Simulation summary

- cubic RuSi (Pm-3m), added Cd atom, occupying a Si site after displacing its Si atom: r²SCAN Cd site moment, m(Cd) 0 μ_B, relaxation volume 30.7 Å³, shortest Cd-Ru interatomic distance 2.67 angstrom, shortest Cd-Si interatomic distance 2.71 angstrom